Calculated properties

* bixbyite diindium trioxide, O-site As, charge +2, spin 1/2, about C1 symmetry, nucleus: O with 4 In at 2.14 to 2.24 Å, 3.56 Å from the atom with the most spin: DFT-HSE06 (remark: this charge is never the stable one) principal ¹⁷O hyperfine value (smallest in size) -6.58 MHz, principal ¹⁷O hyperfine value (middle in size) -6.67 MHz, principal ¹⁷O hyperfine value (largest in size) -23.2 MHz, core-polarization part of the isotropic ¹⁷O hyperfine coupling 4.59 MHz
* oxidative attack of H2O2 on the Si–Si bond of the SiGe model cluster Si(OH)3-Si(SiH3)(GeH3)2 in aqueous solution, reactants plus 3 explicit H2O, etchant conc. 1 M, multistep oxidative route: B3LYP-D4/C-PCM (remark: this method missed its lab check) Gibbs energy rise at 25 °C (between the two points that set ωB97M-V's barrier) 86.4 kJ/mol
* V_O with 2 added H near the a-ZrO2/a-Al2O3 interface, at a depth of 0.1 Å in amorphous Al2O3 from interface 1: DFT-r2SCAN (remark: one site in one model; a metastable level in HSE06; a nearby site is lower; a lower state of another sort isn't counted; the same calculation in HSE06 missed its lab check) transition level above valence band of amorphous ZrO2 (+2/+1) 3.42 eV
* amorphous Si2N2O surface bearing 1.7 NH2 groups, 3.4 OH groups and 3.4 NH groups per square nanometer, etch step (*N)(*O)2Si(NH2) + HF(g) → (*O)2SiF(NH2) + *NH (HF breaking the Si-N back bond), attack on the 1.72 Å bond of the Si with pre-reaction bonds to O (1.63, 1.64 Å) and N (1.71, 1.72 Å), in a cell of 1.18 nm²: r2SCAN+rVV10 (remark: one patch of a glass that a learned potential made; one site of one small amorphous model; the surface is metastable, as it has a lower form) highest occupied level of the slab (before the step, relative to vacuum) -5.58 eV, lowest unoccupied level of the slab (before the step, relative to vacuum) -1.15 eV, change in the cell's outward dipole (at the transition state, from the surface before the step) -0.08 e Å, Hirshfeld charge of the reacting N atom (at the transition state) -0.30 e
* polar Pca2₁ ZrO2 with cation-site fractions of 6.25% La and 6.25% Nb, in-plane cell vectors of the polar phase's (001) plane scaled by 0% biaxial strain, own orientation of lowest energy, one special quasi-random Zr28La2Nb2O64 cell: HSE06 on r2SCAN+rVV10 geometries (remark: not checked against measurements) highest filled level relative to the polar Pca21 film's (aligned at the anions) 0.00 eV, lowest empty level relative to the polar Pca21 film's (aligned at the anions) 0.00 eV
* [WO2(C4H4O5)(OH)]⁻(aq), distorted octahedral, singlet, ligand bound by 1 alcohol O and 2 carboxyl O, protonated at carboxyl O; ligand, in any protonation state: L-malate: ωB97M-V/SMD//B3LYP-D4 with no outer waters intrinsic atomic orbital charge on W 2.04 e, intrinsic atomic orbital charge on the L-malate ligand -1.09 e, mean intrinsic atomic orbital charge per oxo ligand -0.76 e, intrinsic atomic orbital charge on the hydroxide ligand -0.43 e, intrinsic atomic orbital charge on the most positive H 0.436 e
* the gas-phase dissociative ionization e⁻ + As(NEt2)2(OH) → As(NEt2)2 + OH⁺ + 2 e⁻: PBE0-D3(BJ)//ωB97X-D3(BJ) (remark: not checked against measurements) thermochemical threshold energy at 0 K 16.43 eV
* Ga on W's site in amorphous W36Si14N50, mean over sites: PBEsol on r2SCAN geometries (remark: not checked against measurements; a learned potential made the glass; the glass settled further at some sites; sites were chosen for an easy hop of the host's atom) barrier to hop into a neighbouring W vacancy 0.42 eV
* α-quartz SiO2(0001) with 9.7 geminal silanols/nm² and 2.8 added HCl/nm², one impact of a neutral 50 eV Ar atom, incident along the normal, on a line that passes 1.88 Å from Cl 2.1 Å above the top and 0.48 Å from H 0.6 Å above the top, slab at 0 K, depths below the host's highest atom, negative above it: r2SCAN molecular dynamics (remark: one trajectory, not a mean) distance from the projectile to its nearest atom (at 26.5 fs) 1.57 Å, distance from the projectile to its nearest atom (at 29.8 fs) 1.50 Å, distance from the projectile to its nearest atom (at 52.6 fs) 1.81 Å, distance from the projectile to its nearest atom (at 130.4 fs) 2.54 Å, distance from the projectile to its nearest atom (at 243.5 fs) 3.10 Å, distance from the projectile to its nearest atom (at 314.6 fs) 3.62 Å
* zinc-blende boron monophosphide, B-site Rh, under the most favourable growth conditions for the dopant, Δμ_Rh = -0.95 eV and Δμ_B = -0.33 eV relative to the elemental phases: r2SCAN with HSE06 band edges (remark: not converged with the cell's size; not checked against measurements) formation energy with Fermi level at valence band top (charge 0) 3.58 eV
* amorphous In-Zn oxide (In:Zn = 5:1), O atom (bonded to 3 In and 1 Zn; 2.60 Å from the defect) at an O vacancy with one H 2.8 Å away (charge -1; as H on metal; the missing O was bonded to 2 In and 1 Zn; the metals nearest to the vacant site are In at 1.8 Å, Zn at 1.9 Å, In at 2.5 Å, Zn at 2.7 Å and In at 3.6 Å): DFT-r2SCAN (remark: not checked against measurements; a learned potential made the glass; it may ionize in a larger cell; metals trap two of the electrons, and in HSE06 such forms are almost never as stable as charge +1; without the cell's charged background, about 0.2 eV higher per unit of positive charge; with the core hole its sign may differ) initial-state O 1s binding-energy shift (relative to its element's mean in the defect-free film) 0.43 eV, initial-state O 1s binding-energy shift (relative to the same atom without the defect) 0.19 eV
* hafnium(IV) silicate (I41/amd), Si-site Al complexed with an interstitial H atom, charge -1, spin 1/2, about C1 symmetry, nucleus: O with 1 Si at 1.64 Å and 2 Hf at 2.15 to 2.19 Å, 2.1 Å from the atom with the most spin: DFT-HSE06 (remark: this charge is never the stable one) net p spin on the atom (in its PAW sphere) 0.041 electrons
* Si0.5Ge0.5(100) with OH on each dimer's Si and H on its Ge, alternating sides along the row, recoil ejection of Si(OH) from the surface, kick along the outward normal to the group Si(OH) as a whole, which has 2 Si-Ge and 1 Si-Si bonds to the surface and whose Si lies 2.13 Å below the highest atom, 1.22 nm² cell at 0 K, one trajectory after a recoil of 8.098 eV: r2SCAN molecular dynamics magnetic moment within the Si(OH)'s atomic spheres (at 8.8 fs) 0.00 μB, magnetic moment within the Si(OH)'s atomic spheres (at 19.3 fs) 0.00 μB, magnetic moment within the Si(OH)'s atomic spheres (at 31.3 fs) 0.00 μB, magnetic moment within the Si(OH)'s atomic spheres (at 46.3 fs) 0.01 μB, magnetic moment within the Si(OH)'s atomic spheres (at 62.8 fs) 0.01 μB, magnetic moment within the Si(OH)'s atomic spheres (at 80.8 fs) 0.11 μB
* hydroxylated wurtzite ZnO(10-10) with 3.0 terminal OH, 3.0 bridging OH and 3.0 H2O per nm², Si atom (in C3H9Si; bonded to 3 C, and to O of the surface) of the adsorbed product of the step O-H* + SiMe3(NMe2) → O-SiMe3* + HNMe2, coverage = 0.75/nm2: r2SCAN ΔSCF on r2SCAN+rVV10 geometries (remark: its lab check passed, but had no case like this; the product may have lower forms) core-level Si 2p3/2 binding energy (from the vacuum level of the adsorbate-free surface, calibrated to one measured line) 105.04 eV
* bare TiN(100) following sulfur adsorption, 2.8 × 10¹⁴ cm⁻² S added, reaction 1/2 S2(g) → S(surface), cell area 0.71 nm²: RPBE//r2SCAN+rVV10 (remark: not checked against measurements; a rebuilt layer, which a real surface needn't reach) mean reaction energy (from zero up to this coverage) -1.11 eV, mean reaction energy (from 1.4 per nm² up to this coverage) -0.90 eV
* am-HfO2 with a surface F concentration of 6.7 at./nm², S atom (bonded to H and C, and to Hf of the surface) of intact adsorbed EtSH, coverage = 0.84/nm2: r2SCAN on r2SCAN+rVV10 geometries (remark: one small patch, and a learned potential made the glass; the surface is metastable, as it has a lower form) Bader charge of S (ground state) -0.03 e, Bader charge of S (with the core hole, counting its charge) -0.06 e, adsorbate's gain of Bader electrons with the core hole (which overstates the charge transfer) 0.15
* B diffusion toward the bulk at the Si-terminated ZrSi2(021) surface, axes c < a < b, 1.6 B atoms/nm², from its most stable site up to 2.58 Å deep to that 2.58 to 5.16 Å deep: RPBE on rescaled rev-vdW-DF2 geometries (remark: not checked against measurements; metastable, as a structure with a displaced host atom lies lower; the saddle leads to a state with a displaced host atom) overall barrier (without zero-point energy) 1.26 eV
* low-density non-crystalline InGaZnO4 (mass density 5.53 g/cm³), O atom (neighbours Ga at 1.84 Å (which has 4 O), In at 2.07 Å (5 O), In at 2.15 Å (5 O)), defect-free, melt-quenched sample 6, broadened by 1 eV, energy scale aligned to the experimental peak of ZnO: LAK with a full core hole on r2SCAN geometries (remark: such values missed their lab check; a learned potential made the glass) onset of the O K-edge absorption (where the cross-section reaches 0.25 Mb) 531.55 eV, centroid of the O K-edge absorption (over 528 to 548 eV) 538.53 eV, peak energy of the O K-edge absorption (1st of 3 peaks) 534.9 eV, peak energy of the O K-edge absorption (2nd of 3 peaks) 538.3 eV, peak energy of the O K-edge absorption (3rd of 3 peaks) 546.9 eV
* reaction SiH2I2* → SiHI2* + H* on Ni-terminated δ-Ni2Si(100) (axes b < a < c) precovered with 5.7 CO per nm², A = 1.05 nm²: r2SCAN+rVV10//rev-vdW-DF2 (remark: not checked against measurements; the layer rearranges into a higher form than its reference, and a lower one may exist; it may split as it lands) reaction energy (each species adsorbed separately) -0.39 eV
* a single Ni adatom at a B step (with a triangular microfacet) of Pd(111): r2SCAN+rVV10 (remark: the slab's magnetism may be an artefact) energy at the step's foot relative to the terrace -0.802 eV
* GaP (F-43m), recoiling P atom, bonded to 4 Ga, 144-atom cell at 0 K, kicked along [1 0.08 0.09], 55° from pointing at a bonded neighbour, on a line that passes 1.4 Å from the Ga atom 4.3 Å ahead, one trajectory after a recoil of 15.7 eV: r2SCAN molecular dynamics number of vacant Ga sites left 0.00, number of vacant P sites left 1, number of atoms left out of place (interstitial, shifted or on another element's site) 3, number of atoms that took a like atom's site 0.00, final distance of the struck atom from its site 4.2 Å
* adsorbate-free Ni (111) facet, O atom (in CO; bonded to C) of reacted Mo(CO)6 (split into C5MoO5 (on Ni) and CO (on Ni)), coverage = 1.20/nm2: r2SCAN ΔSCF on r2SCAN+rVV10 geometries (remark: its lab check passed, but had no case like this; other products may be lower) core-level O 1s binding energy (from the Fermi level, calibrated to one measured line) 530.71 eV
* an extra Mo atom in amorphous Sc2O3, charge +2, Fermi level at mid-gap, mean over cells' lowest sites: HSE06 on r2SCAN geometries (remark: not checked against measurements; a learned potential made the glass; charge or spin leaves the guest in some cells) solution energy (against a free Mo atom) -4.43 eV
* gaseous AlH, name: aluminium monohydride: binary-encounter-Bethe (BEB) theory on G0W0 levels//ωB97X-D3(BJ) (remark: this method missed its lab check) peak total electron-impact ionization cross section 4.94 Å²
* splitting of Si(OSiH3)2(CH3)–OSiH3 (a cluster mimicking low-k organosilica) at the Si–O bond by H3PO4 and H3O⁺ acting together in water, 3 extra explicit H2O, [preassociated etchant] = 1 M, direct route, no adduct: ωB97M-V/C-PCM//B3LYP-D4 (remark: this method missed its lab check) Gibbs energy of the reactant complex relative to the separated reactants (25 °C) 36.8 kJ/mol, Gibbs energy of the transition state relative to the separated reactants (Si-O forms, Si-O breaks and 2 H transfers, 25 °C) 90.4 kJ/mol, Gibbs energy of the product complex relative to the separated reactants (25 °C) 48.0 kJ/mol
* Zr substituting for Al at the Σ5 (310)[001] symmetric tilt grain boundary in θ-CuAl2, substituting on the most open Al site, one solute atom per 0.91 nm²: DFT-r2SCAN (remark: not checked against measurements) segregation energy from a substitutional site in bulk CuAl2 (negative if bound) -0.62 eV
* amorphous In-Ga-Zn oxide (In:Ga:Zn = 1:1:4), O atom (bonded to 1 In and 3 Zn at 1.89 to 2.23 Å), defect-free, quenched sample 6: LAK on r2SCAN geometries (remark: such values missed their lab check; a learned potential made the glass) quadrupole coupling C_Q of ¹⁷O -2.06 MHz
* zinc-blende aluminium arsenide, Al-site vacancy complexed with an interstitial H atom, q = -2: DFT-r2SCAN (remark: such values missed their lab check; one k-point can split like atoms by about 0.3 eV) initial-state As 3d binding-energy shift from the perfect crystal (one atom 2.1 Å from the defect's centre) -0.31 eV, initial-state As 3d binding-energy shift from the perfect crystal (mean over 3 atoms 2.5 Å from the defect's centre) -1.41 eV
* clean GaN(10-10) surface, etch step *NH + HCl(g) → Cl (on 1 Ga) + *NH-H (HCl splitting its H-Cl bond; once the site has reacted with 1 HCl), in-plane cell area of 0.99 nm²: r2SCAN+rVV10 (remark: charges from the smooth valence density) total Bader charge of the atoms that came from the gas (after the step, with any gaseous product gone) -0.15 e
* polar orthorhombic (Pca21) Hf0.5Zr0.5O2, clamped to the polar phase's (011) plane at +3% biaxial strain, in its own lowest orientation, one quasi-random Hf16Zr16O64 cell: HSE06 on r2SCAN+rVV10 geometries (remark: not checked against measurements) highest filled level relative to the polar Pca21 film's (aligned at the anions) 0.00 eV, lowest empty level relative to the polar Pca21 film's (aligned at the anions) 0.00 eV
* InGaZnO4 (R3m) doped with lead to 7.7×10²⁰ atoms/cm³ (6.25% of the zinc sites), crystal with separate Ga and Zn layers, neutral dopants in a periodic supercell, undoped r2SCAN lattice parameters, C_s site symmetry, without SOC: TASK on r2SCAN geometries (remark: not checked against measurements; the conduction band edge is ill-defined) shift on doping of the lowest level into which the conduction band edge splits -1.502 eV, spectral weight of the lowest level into which the conduction band edge splits 19 %, shift on doping of the second-lowest level into which the conduction band edge splits 0.240 eV, spectral weight of the second-lowest level into which the conduction band edge splits 80 %
* amorphous In-Ga oxide (In:Ga = 1:1), In atom (neighbours O at 2.06, 2.09, 2.17, 2.17 and 2.23 Å; nearest metal In at 3.09 Å; 2.61 Å from the defect) at an O vacancy (charge +2; the missing O was bonded to 3 In and 1 Ga; nearest metals In at 2.4 Å, In at 2.4 Å, Ga at 2.5 Å, In at 2.6 Å and Ga at 3.1 Å): HSE06 on r2SCAN geometries (remark: such values missed their lab check, which had only other elements; a learned potential made the glass; includes a lasting rearrangement of the glass) quadrupole coupling C_Q of ¹¹⁵In 296 MHz, field-gradient asymmetry η 0.81